{"formula": "interstitial O in amorphous InGaZnO4 of low density (4.75 g/cm³)", "case": "at a site where it rests at charge 0 as a peroxide ion, with O bonded to Zn at 1.92 Å, In at 2.20 Å, and O bonded to In at 2.14 Å, In at 2.31 Å", "xc": "DFT-r2SCAN", "remark": "a learned potential made the glass; not checked against measurements, and a related check on crystals missed; the RPA puts such levels lower in energy; one site in one model; includes a lasting rearrangement of the glass", "(0/-2) CTL below the CBM [eV]": 0.80}
{"formula": "oxygen interstitial defect in a-Ga-Zn-O, Ga/Zn = 1/1", "case": "at a site where it rests at charge 0 as a peroxide ion, with O bonded to Zn at 1.96 Å, Zn at 2.07 Å, and O bonded to Zn at 2.03 Å, Zn at 2.16 Å, Zn at 2.19 Å, Zn at 2.42 Å", "xc": "DFT-HSE06", "remark": "a learned potential made the glass; not checked against measurements, and a related check on crystals missed; the RPA puts such levels lower in energy; one site in one model; may include the glass's own relaxation", "(0/-2) CTL below the CBM [eV]": 1.59}
{"formula": "interstitial O in amorphous In-Ga-Zn oxide (In:Ga:Zn = 1:4:1)", "case": "at a site where it rests at charge 0 as a peroxide ion, with O bonded to Ga at 1.94 Å, In at 2.22 Å, and O bonded to Ga at 1.93 Å, Ga at 2.27 Å", "xc": "HISS", "remark": "a learned potential made the glass; not checked against measurements, and a related check on crystals missed; one site in one model", "(0/-2) CTL below the CBM [eV]": 2.23, "(0/-2) CTL above the VBM [eV]": 1.79}
{"formula": "oxygen interstitial defect in amorphous In-Ga-Zn oxide of metal composition In:Ga:Zn = 2:1:2", "case": "site whose relaxed q = 0 state is a peroxy group, bonds in Å: first O to Ga 1.88 and In 2.24, second O to In 2.19 and 2.24", "xc": "DD-PBE0", "remark": "a learned potential made the glass; not checked against measurements, and a related check on crystals missed; one site in one model; includes a lasting rearrangement of the glass", "(0/-2) CTL below the CBM [eV]": 1.17, "(0/-2) CTL above the VBM [eV]": 1.93}
{"formula": "hydrogen interstitial defect in a-In-Si-O, In/Si = 5/1", "case": "sample #6, 155 atoms", "xc": "DD-PBE0", "remark": "a learned potential made the glass; not checked against measurements", "+1/-1 charge-state transition level measured downward from the CBM (each charge at its preferred site, non-hydride configurations excluded at -1) [eV]": -0.73, "+1/-1 transition level depth below the conduction band edge, from the global-minimum site of each charge state [eV]": -0.17}
{"formula": "Cl on O's site in amorphous Ga2O3", "case": "at an O site originally bonded to Ga at 1.81 Å, Ga at 1.89 Å, Ga at 1.90 Å", "xc": "HISS", "remark": "a learned potential made the glass; not checked against measurements; one site in one model; one of its charges may have a lower form; the ion has left its site, so it's more like an interstitial near a neutral vacancy; includes a lasting rearrangement of the glass", "(+1/-1) CTL below the CBM [eV]": 0.50}
{"formula": "interstitial O2 molecule in a-InGaZnO of composition In:Ga:Zn = 2:1:3", "case": "void-adjacent site where it sits as triplet O2 in charge state 0, one O not bonded to any metal, the other bonded to Zn at 2.39 Å", "xc": "DD-PBE0", "remark": "a learned potential made the glass; not checked against measurements, and a related check on crystals missed; one site in one model; includes a lasting rearrangement of the glass", "(0/-2) CTL below the CBM [eV]": 1.10, "(0/-1) CTL below the CBM [eV]": 1.15, "(-1/-2) CTL below the CBM [eV]": 1.06}
{"formula": "hydrogen interstitial defect in amorphous In-W-Zn oxide of metal composition In:W:Zn = 3:1:2", "case": "sample #3, 155 atoms", "xc": "DFT-HSE06", "remark": "a learned potential made the glass; not checked against measurements; the RPA puts such levels lower in energy", "+1/-1 charge-state transition level measured downward from the CBM (each charge at its preferred site, non-hydride configurations excluded at -1) [eV]": -0.51, "+1/-1 transition level depth below the conduction band edge, from the global-minimum site of each charge state [eV]": -0.13}
{"formula": "hydrogen interstitial defect in a-In-Hf-O, In/Hf = 5/1", "case": "site-averaged", "xc": "DFT-HSE06", "remark": "a learned potential made the glass; not checked against measurements; the RPA puts such levels lower in energy; some of its traps are shallow in r2SCAN, and may ionise in a larger cell", "(+1/-1) CTL below the CBM [eV]": -0.67, "(+1/-1) charge transition level below the conduction band minimum, after any downhill hop in each charge state [eV]": -0.64}
{"formula": "oxygen interstitial defect in amorphous In-Ga-Zn oxide of metal composition In:Ga:Zn = 3:1:1", "case": "site whose q = 0 relaxed structure is a peroxide, cation distances 1.99 Å (Zn) and 2.18 Å (In) for one O, 2.15, 2.24 and 2.64 Å (all In) for the other", "xc": "HSE06 (relaxed in HSE06)", "remark": "a learned potential made the glass; not checked against measurements, and a related check on crystals missed; one site in one model", "(0/-1) CTL below the CBM [eV]": -0.01, "(0/-1) CTL above the VBM [eV]": 2.25}
{"formula": "an O vacancy holding one H in amorphous In-Al oxide (In:Al = 2:1)", "case": "mean over sites", "xc": "DFT-HSE06", "remark": "a learned potential made the glass; not checked against measurements; the RPA puts such levels lower in energy; some of its traps are shallow in r2SCAN, and may ionise in a larger cell; at some sites another trap is over 1 eV lower", "(+1/-1) CTL below the CBM [eV]": -0.66, "(+1/-1) charge transition level below the conduction band minimum, after any downhill hop in each charge state [eV]": -0.77}
{"formula": "C on N's site beside a vacancy of N in free-standing monolayer h-BN", "xc": "r2SCAN+rVV10", "remark": "the conduction band edge is a weakly bound state; such values missed their lab check", "(+1/0) CTL below the CBM [eV]": 5.09, "(0/-1) CTL below the CBM [eV]": 1.01}
{"formula": "substitutional Cl at the O site in a-InGaZnO with In:Ga:Zn = 1:3:6", "case": "3-fold O site, pre-defect distances 1.82/1.83 Å to Ga and 1.98 Å to Zn", "xc": "HSE06 (relaxed in HSE06)", "remark": "a learned potential made the glass; not checked against measurements; one site in one model; one of its charges may have a lower form; the ion has left its site, so it's more like an interstitial near a neutral vacancy; includes a lasting rearrangement of the glass", "(+1/-1) CTL below the CBM [eV]": -0.02}
{"formula": "hydrogen interstitial defect in amorphous In-Ga-Zn oxide of metal composition In:Ga:Zn = 1:2:1", "case": "sample #2, 171 atoms", "xc": "HISS", "remark": "a learned potential made the glass; not checked against measurements", "+1/-1 charge-state transition level measured downward from the CBM (each charge at its preferred site, non-hydride configurations excluded at -1) [eV]": -0.50, "+1/-1 transition level depth below the conduction band edge, from the global-minimum site of each charge state [eV]": -0.24}
{"formula": "vacant O site in amorphous In–Zn oxide (In:Zn = 2:1)", "case": "site-averaged", "xc": "DFT-HSE06", "remark": "a learned potential made the glass; not checked against measurements; the RPA puts such levels lower in energy; some of its traps are shallow in r2SCAN, and may ionise in a larger cell; leaves out sites that trap nothing; at some sites another trap is over 1 eV lower", "(+2/0) charge transition level below the conduction band minimum, after any downhill hop in each charge state [eV]": -0.70}
{"formula": "hydrogen interstitial defect in amorphous In-Hf-Zn oxide of metal composition In:Hf:Zn = 3:1:2", "case": "averaged over samples", "xc": "DFT-r2SCAN", "remark": "a learned potential made the glass; not checked against measurements; the RPA puts such levels lower in energy; some of its traps are shallow in r2SCAN, and may ionise in a larger cell", "+1/-1 transition level depth below the conduction band edge, from the global-minimum site of each charge state [eV]": -0.51}